Ta5Mo4Fe [R-3m] by r²SCAN → bulk modulus 227 GPa
Sr2Ca6Ir [Fm-3m] by r²SCAN → bulk modulus 17 GPa
Rh3Se8 [R-3] by r²SCAN → bulk modulus 87 GPa
Cu2GeTe3 [Imm2] by r²SCAN+rVV10 → bulk modulus 59 GPa
Sc2RuAu [Fm-3m] by r²SCAN → bulk modulus 137 GPa
Ti2P [P-62m] by r²SCAN → bulk modulus 166 GPa
YCr2SbO8 [P21] by r²SCAN+U → bulk modulus 86 GPa
potassium hexafluororuthenate(V) [R-3m] by r²SCAN → bulk modulus 22 GPa